Q: What does PBE+D4 give for InGaSe2 (space group P-6m2)?
A: The B0 is 26 GPa.

Q: What does DFT (PBEsol) give for cubic CsMnF3 (space group Pm-3m) (remark: not the ground state)?
A: The B0 is 70 GPa.

Q: What does SevenNet-0 (machine-learned potential) give for ZrGe2SiS8 (space group C2/m) (remark: doubtful: it relaxed to a cell whose proportions differ from the given one's by over 8%)?
A: The B0 is 55 GPa.

Task: estimate the DFT (PBEsol) result for WZ InP.
Answer: B0 67 GPa
Experiment gives InP (cubic, F-43m) a bulk modulus of 71 GPa.

Q: What does MACE-MPA-0 (machine-learned potential) give for TiTaCo3Al3 (space group R-3m)?
A: The B0 is 139 GPa.

Task: estimate the PET-MAD-S 1.6 (machine-learned potential) result for Sn (space group Pm-3m).
Answer: B0 45 GPa
Measurements on Sn (I41/amd) find a bulk modulus of 52.3 GPa.

Q: What does MACE-MPA-0 (machine-learned potential) give for Ru2Ni (space group C2/m)?
A: The B0 is 262 GPa.

Q: What does DFT (PBEsol) give for LaPbAlTiO6 (space group F-43m)?
A: The B0 is 197 GPa.

Task: estimate the DFT (PBEsol) result for cubic perovskite SrHfS3.
Answer: B0 82 GPa

Task: estimate the MACE-MPA-0+D3(BJ) (machine-learned potential) result for Bi2O2BrI (space group P4mm).
Answer: B0 29 GPa

Q: What does DFT (PBE) give for ScInN2 (space group P4/mmm) (under 6 GPa)?
A: The B0 is 204 GPa.

Task: estimate the SevenNet-0 (machine-learned potential) result for LaBiSc2O6 (space group P-3m1).
Answer: B0 143 GPa